Calculated properties

crystal & space group & theory & result \\
\hline
copper(I) vanadate & I$\bar{4}$2m, No. 121 & r2SCAN+U & calculated density 5.40 g cm⁻³; signed distance to the hull of all other phases (positive above) 6 meV atom⁻¹ \\
VMnSbO$_{6}$ & Pbcn, No. 60 & r2SCAN+U & E$_{f}$ -2.07 eV atom⁻¹ \\